| crystal | space group | method | result |
|---|---|---|---|
| Rh3Si2 | P-3m1 | r2SCAN | average interband ε₂ between 800 and 2500 nm 20 |
| La6GaSi2 (lanthanum gallium silicide) | No. 71 | r2SCAN | C11 70.5 GPa; C12 25.5 GPa; C13 29.7 GPa; C22 80.6 GPa; C23 26.5 GPa; C33 66.2 GPa |
| intermetallic La6RuIrPt2 | No. 146 | r2SCAN | modulus of rigidity 17.2 GPa; elastic modulus 46.1 GPa; Poisson's ratio (μ) 0.34; ρ_calc 8.20 g cm⁻³; bulk modulus −V(∂P/∂V) 47.0 GPa; universal elastic anisotropy index 0.18 |
| ZnNiCoF6 (zinc nickel cobalt fluoride) | No. 163 | r2SCAN+U | in-plane (ab) hole effective mass 17 m₀; hole effective mass along c 21 m₀ |
| CaNi2In2 | C2/m | r2SCAN | g(E_F) 0.58 per eV per atom |
| Fr2CuCr4O14·2H2O | No. 2 | r2SCAN+U | average spin moment per Cu atom including induced moments 1 Bohr magnetons |
| intermetallic Nb4Fe2In5 | No. 10 | r2SCAN | calculated energy band gap 0.00 eV |
| intermetallic NbPdPt6 | No. 69 | r2SCAN | average interband ε₂ between 800 and 2500 nm 79 |